At the SevenNet-l3i5 (machine-learned potential) level, the neutral sodium vacancy (V_Na) (site 1 of 2) in ZnNa2O2 in P2_1/c (40-atom cell, from the pure elements) shows a formation energy of 2.08 eV.
At the SCAN+rVV10 level, the neutral oxygen vacancy (V_O) (next to 4 Zn) in Zn2Cd2MgO5 in I-4m2 (50-atom cell, from the pure elements) (remark: doubtful: it includes the strain energy of another functional's geometry) shows a formation energy of 4.29 eV.
According to HSE06, the neutral hydrogen interstitial (H_i) in UCa3O6 in R-3 (40-atom cell, from the pure elements) (remark: doubtful: it includes the strain energy of another functional's geometry) has a formation energy of 0.18 eV.
At the MACE-MPA-0 (machine-learned potential) level, a neutral Rh-on-Mn antisite (site 3 of 3) in La2Mn3RhP4 in P-4m2 (30-atom cell, from the pure elements) shows a formation energy of -0.30 eV.
At the r2SCAN-L level, a neutral H interstitial in CuO in I4/m (32-atom cell, O-rich) (remark: doubtful: it includes the strain energy of another functional's geometry) shows a formation energy of -0.01 eV.
According to r2SCAN, the neutral selenium vacancy (V_Se) (site 2 of 2) in BiKSe2 in R3m (28-atom cell, from the pure elements) has a formation energy of 2.41 eV.
At the AM05 level, a neutral As-on-P antisite (site 3 of 3) in Al7P3As4 in P1 (28-atom cell, from the pure elements) (remark: doubtful: it includes the strain energy of another functional's geometry) shows a formation energy of 0.28 eV.
At the r2SCAN level, a neutral indium-on-aluminum antisite (In_Al) (site 1 of 2) in Al2InSc2N5 in Imm2 (50-atom cell, from the pure elements) shows a formation energy of 3.14 eV.
At the SevenNet-0 (machine-learned potential) level, the neutral argon interstitial (Ar_i) in ZnAuCa4 in P4/mmm (24-atom cell, from the pure elements) shows a formation energy of 0.46 eV.
According to TM, the neutral scandium vacancy (V_Sc) in ZnCdSc4O8 in F-43m (28-atom cell, from the pure elements) (remark: doubtful: it includes the strain energy of another functional's geometry) has a formation energy of 12.93 eV.
At the AM05 level, the neutral silver vacancy (V_Ag) in AuAgRb2H6 in I4/mmm (40-atom cell, from the pure elements) (remark: doubtful: it includes the strain energy of another functional's geometry) shows a formation energy of 1.35 eV.
According to LDA, a neutral tin-on-manganese antisite (Sn_Mn) in Sn2Mn2Ba in I4/mmm (25-atom cell, from the pure elements) (remark: doubtful: it includes the strain energy of another functional's geometry) has a formation energy of -0.67 eV.
According to MS-B86bl, a neutral sulfur-on-germanium antisite (S_Ge) (site 3 of 5) in SnGe5SSe5 in Pm (24-atom cell, from the pure elements) (remark: doubtful: it includes the strain energy of another functional's geometry) has a formation energy of 1.56 eV.
At the r2SCAN+SOC level, a neutral I-on-Cl antisite in Cs2PdI2Cl4 in I4/mmm (36-atom cell, from the pure elements) (remark: doubtful: it includes the strain energy of another functional's geometry) shows a formation energy of 0.80 eV.
At the r2SCAN+D3(BJ) level, the neutral hydrogen self-interstitial (H_i) in AgCN4H4 in P-1 (40-atom cell, from the pure elements) shows a formation energy of 1.08 eV.
According to r2SCAN+D3(BJ)-ATM, the neutral strontium self-interstitial (Sr_i) in NbAlSrO5 in C2/c (32-atom cell, from the pure elements) has a formation energy of 0.93 eV.
At the PBEsol level, the neutral magnesium vacancy (V_Mg) (site 3 of 3) in Mg2Li4SiGe in Cmm2 (32-atom cell, from the pure elements) (remark: doubtful) shows a formation energy of 0.39 eV.
At the HSE06 level, a neutral Hg-on-Zn antisite in CdHgZn2S4 in P-42m (32-atom cell, from the pure elements) (remark: doubtful: it includes the strain energy of another functional's geometry) shows a formation energy of 1.53 eV.
According to HSE06, a neutral Zn vacancy (site 8 of 8) in Zn8SSe7 in P3m1 (48-atom cell, from the pure elements) (remark: doubtful: it includes the strain energy of another functional's geometry) has a formation energy of 4.96 eV.
According to optB86b-vdW, a neutral Ni-on-Al antisite (next to 2 Al, 8 Cu and 2 Ti) in TiNiCu4Al2 in Pmmm (32-atom cell, from the pure elements) (remark: doubtful: it includes the strain energy of another functional's geometry) has a formation energy of -0.13 eV.
According to r2SCAN+rVV10, the neutral gold vacancy (V_Au) in Zn5Au2Ir in C2/m (32-atom cell, from the pure elements) has a formation energy of 0.54 eV.
According to PBEsol, the neutral titanium vacancy (V_Ti) (next to 1 C, 2 N and 3 O) in Ti6CN2O3 in P-1 (36-atom cell, from the pure elements) (remark: doubtful: it relaxed to a cell whose proportions differ from the given one's by over 8%) has a formation energy of 2.05 eV.
According to BLYP, a neutral As-on-In antisite (site 2 of 4) in In2PAs in Cm (32-atom cell, from the pure elements) (remark: doubtful: it includes the strain energy of another functional's geometry) has a formation energy of 1.64 eV.
At the PBEsol level, the neutral copper vacancy (V_Cu) in CuRh3Ti2 in P-3m1 (36-atom cell, from the pure elements) shows a formation energy of 1.29 eV.